Calculated properties

compound & case & theory & remark & result \\
\hline
hexagonal wurtzite Al0.67Sc0.33N(0001) slab between the Ti-terminated (111) surfaces of two TiN electrodes shorted together & 8 cation planes thick, ordered alloy with zigzag chains of the rarer cation, rock-salt TiN strained to fit the film, abrupt single-domain model, with Al in place of all the outermost cations at its top interface, polarized toward the top interface & r2SCAN+rVV10 & not checked against measurements; the electrode is strained by up to 5.6% & out-of-plane electric field in the film (negative when opposite to the polarization) 6.4 MV/cm \\
amorphous-phase Ga2O3 & O atom (bonded to 3 Ga at 1.84 to 2.20 Å), quenched sample no. 5, free of defects & LAK on r2SCAN geometries & such values missed their lab check; a learned potential made the glass & ¹⁷O NMR quadrupolar coupling parameter C_Q 4.39 MHz \\
layer of O adatoms on Rh(100) & θ_O = 5.2 atoms/nm² & RPBE on rescaled rev-vdW-DF2 geometries & the same calculation in rev-vdW-DF2 missed its lab check on pure metals & mean adsorption energy per adsorbed O atom with respect to gaseous H2O minus H2, negative = exothermic 0.71 eV \\
product complex of the vapor-phase ligand redistribution NbF5 + Ga(CH3)3 → Nb(CH3)F4 + Ga(CH3)2F & singlet spin state & PW6B95-D3(BJ)//ωB97X-D3(BJ) & not checked against measurements & enthalpy relative to the separated reactants at 298 K -91.9 kJ mol⁻¹ \\